AB-type thermal ALD of Cu on Cu(111) (A = [CuCl]3, B = NH3), doses: 10 Pa for 2 s then 100 Pa for 10 s, with 5 s purges by a mean-field microkinetic model on r2SCAN+rVV10//rev-vdW-DF2 (worse than guessing on published processes) (remark: this model missed its lab check; growth may be false or begin too cold, as the functionals may put it too far downhill; self-limited growth) -> net growth per cycle (GPC) of Cu at 400 °C 0.42 atoms/nm²